the CH2CCH* fragmentation step giving CH2C* + CH* on a θ-CuAl2(001) slab terminated by Al was studied in harmonic transition-state theory on rev-vdW-DF2 (remark: this method missed its lab check on barriers), where its decadic logarithm of the forward rate coefficient in s⁻¹ at 200 °C equals -4.8, its decadic logarithm of the forward rate coefficient in s⁻¹ at 300 °C equals -1.5, its decadic logarithm of the forward rate coefficient in s⁻¹ at 400 °C equals 0.8 and its base-10 logarithm of the per-site reverse rate constant in s⁻¹ at 300 °C and unit coverages equals -1.2.
H2(ads) → 2 H(ads) on Mo(110) with 10.7 preadsorbed O atoms per nm² (surface cell area 1.12 nm²) was studied in harmonic transition-state theory on RPBE//rev-vdW-DF2 (remark: the layer has a lower arrangement that the search missed), where its decadic logarithm of the forward rate coefficient in s⁻¹ at 200 °C equals 11.7, its decadic logarithm of the forward rate coefficient in s⁻¹ at 300 °C equals 11.9, its decadic logarithm of the forward rate coefficient in s⁻¹ at 400 °C equals 12.0 and its log10 of the reactive sticking coefficient at 300 °C, neglecting site blocking by the layer equals -3.5.
the surface reaction SiCH2CHCH2* → CH2CHCH2* + Si* on the Si-terminated NiSi2(111) surface was studied in harmonic transition-state theory on optB88-vdW//rev-vdW-DF2 (remark: the same calculation in rev-vdW-DF2 missed its lab check on barriers), where its decadic logarithm of the forward rate coefficient in s⁻¹ at 200 °C equals 5.1, its decadic logarithm of the forward rate coefficient in s⁻¹ at 300 °C equals 6.6, its decadic logarithm of the forward rate coefficient in s⁻¹ at 400 °C equals 7.6 and its base-10 logarithm of the per-site reverse rate constant in s⁻¹ at 300 °C and unit coverages equals 5.6.
the AlH(CH3)2 + TaF5 → AlH(CH3)2F + TaF4 reaction with all species adsorbed on Al-terminated Al3Ta(110) was studied in harmonic transition-state theory on RPBE//rev-vdW-DF2, where its log10 of the forward rate constant in s⁻¹ at 200 °C, per site at unit coverages equals 6.5, its log10 of the forward rate constant in s⁻¹ at 300 °C, per site at unit coverages equals 7.7, its log10 of the forward rate constant in s⁻¹ at 400 °C, per site at unit coverages equals 8.6 and its base-10 logarithm of the per-site reverse rate constant in s⁻¹ at 300 °C and unit coverages equals -0.1.
CH3NC(CH2)NCH2(ads) → CH3NC(CH2)NCH(ads) + H(ads) on the Ru(10-11) surface was studied in harmonic transition-state theory on optB88-vdW//rev-vdW-DF2 (remark: the same calculation in rev-vdW-DF2 missed its lab check on barriers), where its decadic logarithm of the forward rate coefficient in s⁻¹ at 200 °C equals 8.6, its decadic logarithm of the forward rate coefficient in s⁻¹ at 300 °C equals 9.4, its decadic logarithm of the forward rate coefficient in s⁻¹ at 400 °C equals 10.0 and its base-10 logarithm of the per-site reverse rate constant in s⁻¹ at 300 °C and unit coverages equals 6.7.
the reaction Mo(N(CH3)2)2* + H* → Mo(N(CH3)2)* + HN(CH3)2* on Si-terminated Mo5Si3(110) was studied in harmonic transition-state theory on RPBE//rev-vdW-DF2 (remark: the saddle is only one stage's, and another may be higher; DFT didn't follow the whole path), where its log10 of the forward rate constant in s⁻¹ at 200 °C, per site at unit coverages equals 4.2, its log10 of the forward rate constant in s⁻¹ at 300 °C, per site at unit coverages equals 5.9, its log10 of the forward rate constant in s⁻¹ at 400 °C, per site at unit coverages equals 7.1 and its base-10 logarithm of the per-site reverse rate constant in s⁻¹ at 300 °C and unit coverages equals 5.1.
Within harmonic transition-state theory on r²SCAN+rVV10//rev-vdW-DF2, breakdown of CCHCCHCO already adsorbed on nickel (111) into CHCCHC* and CO* (remark: the same calculation in rev-vdW-DF2 missed its lab check on barriers) is found to have a decadic logarithm of the forward rate coefficient in s⁻¹ at 200 °C of 4.4, a decadic logarithm of the forward rate coefficient in s⁻¹ at 300 °C of 6.1, a decadic logarithm of the forward rate coefficient in s⁻¹ at 400 °C of 7.3 and a base-10 logarithm of the per-site reverse rate constant in s⁻¹ at 300 °C and unit coverages of 0.3.
the reaction SiHOH* → OH* + SiH* on Si-terminated Mo3Si(110) was studied in harmonic transition-state theory on r²SCAN+rVV10//rev-vdW-DF2 (remark: the same calculation in rev-vdW-DF2 missed its lab check on barriers), where its decadic logarithm of the forward rate coefficient in s⁻¹ at 200 °C equals 6.8, its decadic logarithm of the forward rate coefficient in s⁻¹ at 300 °C equals 7.8, its decadic logarithm of the forward rate coefficient in s⁻¹ at 400 °C equals 8.5 and its base-10 logarithm of the per-site reverse rate constant in s⁻¹ at 300 °C and unit coverages equals 9.9.
Within harmonic transition-state theory on optB88-vdW//rev-vdW-DF2, CH2CNH(ads) → CH2CN(ads) + H(ads) on the Cu(111) surface (remark: the same calculation in rev-vdW-DF2 missed its lab check on barriers) is found to have a decadic logarithm of the forward rate coefficient in s⁻¹ at 200 °C of 8.4, a decadic logarithm of the forward rate coefficient in s⁻¹ at 300 °C of 9.5, a decadic logarithm of the forward rate coefficient in s⁻¹ at 400 °C of 10.3, a base-10 logarithm of the per-site reverse rate constant in s⁻¹ at 300 °C and unit coverages of 6.4 and a log10 of the reaction probability per incident gas molecule at 300 °C of -2.5.
the reaction Al(CH3CH(CH2)CH3)3Cl* + Ti(N(CH3)2)2Cl* → Ti(CH3CH(CH2)CH3)(N(CH3)2)2Cl* + Al(CH3CH(CH2)CH3)2Cl* on Al-terminated Al3Ti(110) was studied in harmonic transition-state theory on r²SCAN+rVV10//rev-vdW-DF2 (remark: the same calculation in rev-vdW-DF2 missed its lab check on barriers; only an estimate, as no saddle converged), where its log10 of the forward rate constant in s⁻¹ at 200 °C, per site at unit coverages equals -5.8, its log10 of the forward rate constant in s⁻¹ at 300 °C, per site at unit coverages equals -2.9, its log10 of the forward rate constant in s⁻¹ at 400 °C, per site at unit coverages equals -0.9 and its base-10 logarithm of the per-site reverse rate constant in s⁻¹ at 300 °C and unit coverages equals -1.2.
the surface reaction CH3C(CH)NCHCHNC(CH2)CH3_ads → CH3C(CH)NCHCHNC(CH)CH3_ads + H_ads on NiAl(110), Al/Ni termination was studied in harmonic transition-state theory on rev-vdW-DF2 (remark: this method missed its lab check on barriers), where its decadic logarithm of the forward rate coefficient in s⁻¹ at 200 °C equals 9.7, its decadic logarithm of the forward rate coefficient in s⁻¹ at 300 °C equals 10.2, its decadic logarithm of the forward rate coefficient in s⁻¹ at 400 °C equals 10.7 and its base-10 logarithm of the per-site reverse rate constant in s⁻¹ at 300 °C and unit coverages equals 8.5.
Within harmonic transition-state theory on r²SCAN+rVV10//rev-vdW-DF2, CH3Cl_ad → CH3_ad + Cl_ad on RhSi(011) (MnP-type, Si-terminated, axes b < a < c) (remark: the same calculation in rev-vdW-DF2 missed its lab check on barriers) is found to have a decadic logarithm of the forward rate coefficient in s⁻¹ at 200 °C of 5.1, a decadic logarithm of the forward rate coefficient in s⁻¹ at 300 °C of 6.3, a decadic logarithm of the forward rate coefficient in s⁻¹ at 400 °C of 7.2, a base-10 logarithm of the per-site reverse rate constant in s⁻¹ at 300 °C and unit coverages of -12.1 and a log10 of the reaction probability per incident gas molecule at 300 °C of -4.3.